DFT results

HSE06 run on O_i near the a-ZrO2/a-Al2O3 interface, d = 3.2 Å from interface 2 into a-ZrO2, bonding: 2 O (q = +2), 3 Zr (q = -2) (remark: one site in one model; a metastable level; the defect moves or rebonds away from this site; its depth differs with its charge; this method missed its lab check; includes rebonding) finished: vertical trap level ET − EV(a-ZrO2) for charge -1 → -2 = 3.45 eV, E_rel (q: -1 → -2, after the vertical transition) = 1.87 eV, vertical trap level ET − EV(a-ZrO2) for charge -2 → -1 = 0.08 eV, E_rel (q: -2 → -1, after the vertical transition) = 1.50 eV, mass-weighted displacement ΔQ between charge states -1 and -2 = 6.1 amu^½ Å